ωB97X-D3(BJ) predicts that gaseous SiCl3(NEtMe)⁻ (doublet, anion of: trichloro(ethylmethylamino)silane) has a widest angle at silicon between Si–Cl and Si–N bonds of 104 degrees.